DFT results

At the r2SCAN level, orthorhombic CdHg4SeS3Te (space group No. 21) shows a ΔH_mix relative to CdHg4Se4Te (I-4m2) and CdHg4S4Te (I-4m2) of 6.870 meV atom⁻¹.